Crystal	System	Functional	Remark	N 1s core-level shift relative to the perfect crystal [eV]	Initial-state component of the nitrogen 1s XPS chemical shift, referenced to the defect-free host [eV]	Final-state contribution to the N 1s core-level shift relative to the perfect crystal [eV]
hexagonal boron nitride	boron-on-nitrogen antisite defect neighboring substitutional magnesium on the boron site, at the measured lattice, charge +1, atom: N with 3 B at 1.47 to 1.48 Å and 1 Mg at 2.26 Å, 2.3 Å from the defect	r²SCAN ΔSCF	such values missed their lab check	1.62	1.75	-0.13